Simulation summary

DFT (PBEsol) gives Al4Ni2PtCo (space group I4/mmm) a DOS near EF (about ±0.4 eV) of 0.499 states/eV per atom, an electron spin polarization in an energy window around EF of -11.50 % and a maximum local spin moment of 0.683 Bohr magnetons.
rev-vdW-DF2 gives Mo replacing Ta in RhTa2C (space group R-3m) (sublattice concentration 1/14) a DOS near EF (about ±0.4 eV) of 0.564 states/eV per atom.
r2SCAN+D3(BJ)-ATM gives a neutral Pt vacancy (next to 4 Nb and 8 Pt) in NbPt6Sn (space group P4/mmm) (32-atom cell, from the pure elements) a ΔEf of 1.51 eV.
hybrid DFT (HSE06) predicts that the (100) Al2AgZr2 surface (space group P4/mbm) (thickness t = 13.2 Å) (remark: doubtful: the k-mesh, or the interpolation on it, may be too coarse) has a work function Φ of 3.83 eV.